First-principles data

We ran AM05 on tetragonal tetrapalladium sulfide (Pd4S) [No. 114] (ε = +3.6% along [100], all other strain components zero) and found that its N(E) within ~0.2 eV of E_F is 0.572 states/eV per atom.
When cubic PtRu3 [No. 221] is calculated with WC, the N(E) within ~0.2 eV of E_F is 1.017 states/eV per atom and the average band velocity magnitude at E_F is 6.031 10⁵ m/s.
We ran GGA-PBEsol on YOsGe3 [I4mm] and found that its E_form is -0.44 eV/atom.
When rhombohedral CuY2Te [No. 160] is calculated with HSE12, the N(E) within ~0.2 eV of E_F is 0.590 states/eV per atom and the average band velocity magnitude at E_F is 3.606 10⁵ m/s.
When TaAsO5 [P4/nmm] (-3.6% uniaxial strain along [110]) is calculated with GGA-PBEsol, the elastic strain energy is 7.761 meV per atom and the uniaxial stress (tension positive) is -5.264 GPa.
When tetragonal AuLu2Hf [No. 123] is calculated with PET-OMat-S (machine-learned potential), the lowest Γ-point phonon frequency excluding acoustic modes (imaginary reported as negative) is 69.62 cm^-1.
We ran HSE on tetragonal AlCuMg2Se4 [No. 121] (+3% (100) biaxial strain, out-of-plane dimension fixed) and found that its calculated E_gap is 2.49 eV.
We ran GGA-PBEsol on orthorhombic AgScBaS2Te [No. 63] and found that its maximum zone-centre vibrational frequency of the computational cell is 282.5 cm^-1.
We ran PET-OMat-S (machine-learned potential) on tetragonal PbCu2MgTe4 [No. 121] and found that its polycrystalline shear modulus in the Voigt-Reuss-Hill approximation is 12.69 GPa, its Young's modulus (Voigt–Reuss–Hill average) is 34.49 GPa, its C11 is 50.85 GPa, its C12 is 34.45 GPa, its C13 is 35.29 GPa and its C33 is 53.53 GPa.
We ran HSE on tetragonal Al4Pt5W [No. 123] (remark: doubtful: it includes the strain energy of another functional's geometry) and found that its E_form is -0.89 eV/atom.
We ran optB88-vdW on TiZrTaSe6 [P3m1] (-0.75% biaxial strain in the (0001) plane) and found that its N(E) within ~0.2 eV of E_F is 0.396 states/eV per atom.
When orthorhombic Zn2Cd2S3Se [No. 38] is calculated with GGA-PBEsol, the average electron effective mass is 0.12 m₀.
We ran GGA-PBEsol on Li2BaGeO4 [I-42m] and found that its mean atomic volume is 12.8 A^3/atom.
We ran GGA-PBEsol on AlCoB [P4/nmm] and found that its mean atomic volume is 10.1 A^3/atom.
When orthorhombic ordered Cd0.5Mg0.5Te [No. 25] is calculated with HISS, the calculated E_g^dir is 2.650 eV.
We ran HSE on Sb2S2Te [R3m] and found that its calculated E_g^dir is 1.050 eV.